LAK on r²SCAN geometries predicts that a Ga atom (bonded to 5 O; 2.67 Å from the defect) at an O vacancy (charge 0; the missing O was bonded to 1 In, 1 Ga and 2 Zn; nearest metals Zn at 1.4 Å, Zn at 1.7 Å, In at 2.3 Å, Ga at 2.7 Å and Ga at 3.1 Å) in InGaZnO4 (amorphous, quench rate = 3 K/ps) (remark: such values missed their lab check; a learned potential made the glass; includes a lasting rearrangement of the glass) has a quadrupole coupling C_Q of ⁷¹Ga of 15.2 MHz.
PBEsol gives an O_i center in C54 titanium disilicide [#70] (at the energy minimum of the migration path) (remark: a rival form or path lies close; not checked against measurements) a lowest principal value of the elastic dipole (positive if it expands the crystal) of 0.6 eV, a middle principal value of the elastic dipole (positive if it expands the crystal) of 9.5 eV and a highest principal value of the elastic dipole (positive if it expands the crystal) of 15.3 eV.
r²SCAN+rVV10 predicts that an unsupported (111) nanosheet comprising 5 cationic layers of c-HfO2 (Fm-3m) (at -3% biaxial strain, bare, held to its symmetry) (remark: not checked against measurements; keeps its phase only while its symmetry is held) has a spacing between cation layers 1 and 2 (counted from the surface, mean of both faces) of 2.981 Å and a spacing between cation layers 2 and 3 (counted from the surface, mean of both faces) of 3.029 Å.
r²SCAN predicts that a Mo_Zr center in monoclinic zirconia (net charge +2 e) has a Bader charge of O (one atom 1.8 Å from the defect's centre) of -1.09 e, a Bader charge of O (one atom 1.9 Å from the defect's centre) of -1.11 e, a Bader charge of O (mean over 3 atoms 2.0 Å from the defect's centre) of -1.21 e, a Bader charge of O (one atom 2.2 Å from the defect's centre) of -1.28 e, a Bader charge of O (one atom 2.3 Å from the defect's centre) of -1.31 e and a Bader charge of Zr (one atom 3.4 Å from the defect's centre) of 2.67 e.
DD-r²SCAN predicts that the (Mg_Si–H_i) defect complex in α-quartz silica [#154] (total spin moment of 1 μB in the 0 charge state and 0 μB in the -1 charge state) has a transition level above valence band (0/-1) of 3.68 eV and a transition level below conduction band (0/-1) of 6.90 eV.
r²SCAN+rVV10//rev-vdW-DF2 predicts that the reaction Ti(N(CH3)2)4(g) + 7/2 [AlH(CH3)2]2(g) → TiAl2(s) + 4 Al(N(CH3)2)(CH3)2(g) + AlH2(CH3)(g) + 5 CH4(g) (remark: this method missed its lab check, putting depositions too far uphill) has an electronic reaction energy of -1.12 eV, a reaction free energy with each gas at 1 bar (200 °C) of -4.16 eV, a reaction free energy with each gas at 1 bar (300 °C) of -4.82 eV and a reaction free energy with each gas at 1 bar (400 °C) of -5.47 eV.
r²SCAN ΔSCF on r²SCAN+rVV10 geometries gives an N atom (bonded to 2 H, and to 2 Al of the surface) of intact adsorbed NH2 on bare Al(111) (coverage 0.91 per nm²) (remark: not checked against measurements) a core-level N 1s binding-energy shift (relative to N bonded to 3 H in gaseous NH3, after adding the adsorbate-free surface's work function) of -2.68 eV, an initial-state part of the N 1s shift (relative to N bonded to 3 H in gaseous NH3, after adding the adsorbate-free surface's work function) of 1.46 eV and a final-state (screening) part of the N 1s shift (relative to N bonded to 3 H in gaseous NH3, after adding the adsorbate-free surface's work function) of -4.14 eV.
ωB97M-V//ωB97X-D3(BJ) gives gaseous ZnEt2(AsH3) (name: (arsine)diethylzinc) (remark: not checked against measurements) a vertical ionization energy of 8.37 eV and an adiabatic ionization energy of 7.61 eV.
LC-ωPBE-D3(BJ)/SMD//B3LYP-D4 predicts that the aqueous HF etch step on SiN_x (cage cluster Si4(NH)6, Si-N bond broken at corner SiH-NH, other corners H-passivated) (3 additional explicit water molecules, 1 M etchant, direct pathway without an adduct, not the lowest path found) (remark: this method missed its lab check; the vibrations don't confirm a saddle; ωB97M-V's Si-N barriers are far below those from measured etch rates) has a Gibbs energy barrier at 25 °C (largest rise from the reactants or any minimum reached first) of 16.3 kJ/mol.
PBEsol ΔSCF on r²SCAN geometries predicts that Ge on N's site in β-Si3N4 [P63/m] (charge +3, on the N site with 3 Si at 1.73 to 1.74 Å, atom: Ge with 6 N at 2.31 to 2.96 Å and 5 Si at 2.81 to 2.97 Å, part of the defect) (remark: such values missed their lab check) has a core-level Ge 2p binding-energy shift (relative to Ge on Si's site at charge 0) of 1.60 eV.
RPA@PBEsol//r²SCAN+rVV10 gives H2O adsorbed on silicon (100)-(2×1) with one NH2 and one H on every dimer, the NH2 groups lined up on the same side of the row (adsorbed as the whole molecule, 0.85 per square nanometre) (remark: not checked against measurements) an adsorption energy (negative if bound) of -0.40 eV.
r²SCAN+rVV10//rev-vdW-DF2 gives the bond scission of adsorbed CH3C(CH2)NH2 that gives CH3C(CH)NH2* and H* on rhodium (111) (remark: the same calculation in rev-vdW-DF2 missed its lab check; the slab's lower magnetic state isn't used) an activation barrier from the adsorbed reactant of 0.32 eV and an energy of the transition state relative to the gas-phase reactant of -1.88 eV.
HSE06+rVV10 on r²SCAN+rVV10 geometries predicts that single Hf atom on freestanding monolayer 1H-WS2 with one W and its six coordinating S atoms removed (adsorbed state, 74-atom supercell of the sheet) has a highest filled level relative to the vacuum (on the atom's side) of -5.75 eV and a lowest empty level relative to the vacuum (on the atom's side) of -5.29 eV.
B2GP-PLYP-D3(BJ)//ωB97X-D3(BJ) gives dissociative ionization of gas-phase IO2 by electron impact to give IO⁺ + O + 2e⁻ (remark: not checked against measurements) a thermochemical threshold energy at 0 K of 12.09 eV.
r²SCAN-D4//ωB97X-D3(BJ) predicts that the gas-phase dissociation Hdmae → dmae + H (parent molecule: 2-dimethylaminoethanol, dmae: 2-dimethylaminoethoxyl radical) (remark: not checked against measurements) has a bond dissociation energy at 0 K of 4.00 eV.
PBEsol predicts that B-doped wurtzite Al0.67Sc0.33N with B on 16.7% of cation sites ((0001) thin film under 0% biaxial strain, one quasirandom Al24Sc16B8N48 supercell) (remark: the same calculation in r2SCAN+rVV10 missed its lab check) has an optical permittivity perpendicular to c of 5.81 and an optical permittivity along c of 5.97.
HSE06 on r²SCAN+rVV10 geometries predicts that layered hexagonal (held flat) AlN with Lu on 33.3% of the cation sites (clamped to the wurtzite phase's (0001) plane at 0% biaxial strain, one quasi-random Al32Lu16N48 cell) (remark: not checked against measurements) has an energy relative to the wurtzite film of 332.5 meV per formula unit.
transition-state theory on r²SCAN+rVV10 predicts that the reaction Hf(MeCp)2Me(OMe) → Hf(MeCp)2(OMe)* + Me* (Hf(MeCp)2Me(OMe) = methoxo(methyl)bis(methylcyclopentadienyl)hafnium) at a full inhibitor layer of 3-hexyne (bound by hexyne → C6H9* + ½ H2; 3.4 per nm²), less one molecule per cell, on pristine W(110) (A = 1.48 nm², P = 10 Pa) (remark: not checked against measurements; from a constrained structure, not a true saddle; the product can fall back, so it assumes a further step that takes 1 s; with estimated vibrations) has a log10 of the net rate per site in s⁻¹, ignoring competing reactions (150 °C) of -22.1, a log10 of the net rate per site in s⁻¹, ignoring competing reactions (250 °C) of -21.2 and a log10 of the net rate per site in s⁻¹, ignoring competing reactions (350 °C) of -20.5.
HSE06 on r²SCAN geometries gives a Ga atom (neighbours O at 1.82, 1.83, 1.87 and 1.87 Å; nearest metal Ga at 2.95 Å; 2.91 Å from the defect) at interstitial H (charge 0; as H on metal; nearest metals Zn at 1.8 Å, Zn at 1.8 Å, Ga at 2.9 Å, Ga at 2.9 Å and Zn at 3.2 Å) in amorphous indium gallium zinc oxide with an atomic ratio of In:Ga:Zn = 1:3:6 (remark: a learned potential made the glass; the structure isn't a minimum in HSE06; this form is never the stable one in HSE06) a net s spin on the atom (in its PAW sphere) of -0.001 electrons, a net p spin on the atom (in its PAW sphere) of -0.002 electrons and a net d spin on the atom (in its PAW sphere) of -0.001 electrons.
ωB97M-V//PBE0-D3(BJ) predicts that the gas-phase reaction ZnH(tBu) → ZnH + tBu (remark: this method missed its lab check) has a bond dissociation enthalpy at 298 K of 248.0 kJ/mol, a Gibbs energy of reaction at 298 K and 1 bar of 196 kJ/mol, a Gibbs energy of reaction at 500 K and 1 bar of 161 kJ/mol and a Gibbs energy of reaction at 700 K and 1 bar of 127 kJ/mol.
r²SCAN+rVV10 predicts that the reaction Zr(hfac)4* → Zr vacancy + Zr(hfac)4(g) at a top Zr atom (originally bonded to already come out onto the surface, 6.4 Å from its site, and has 6 F) on F-covered monoclinic ZrO2(-111), 18.0 F atoms/nm² (reconstructed surface, 1.33 nm² cell) (remark: not checked against measurements; crowded by its periodic images; the surface has many rebuilt forms, and lower ones may exist; the surface is metastable, as it has a lower form) has a desorption energy of the etch product of 2.52 eV.
HSE06 on r²SCAN geometries gives 3C-SiC (space group F-43m) doped with 1.5×10²¹ cm⁻³ Bi occupying 3.12% of the Si sites (non-SOC calculation, ordered array of neutral impurities, host at its undoped r2SCAN lattice constants) (remark: not checked against measurements) a mean energy of the Bi s level in the conduction band (above the valence band edge) of 4.20 eV, a bottom of the Bi s level in the conduction band (above the valence band edge) of 4.20 eV, a top of the Bi s level in the conduction band (above the valence band edge) of 4.20 eV, a filling of the Bi s level in the conduction band of 0.0 % and a share on Bi of the Bi s level in the conduction band of 33 %.
RPBE gives B impurity at the (10-12) symmetric tilt boundary with [1-210] tilt axis in hexagonal close-packed Ru (A = 0.69 nm² per solute) (remark: only its sign in r2SCAN was checked against measurements) a Rice-Wang change in the work of separation per solute atom (negative if embrittling) (solute at its most stable site on either fracture surface) of -0.92 eV.
ωB97M-V//ωB97X-D3(BJ) predicts that gaseous BBr2I (name: dibromoiodoborane) has a vertical ionization energy of 9.79 eV and an adiabatic ionization energy of 9.66 eV.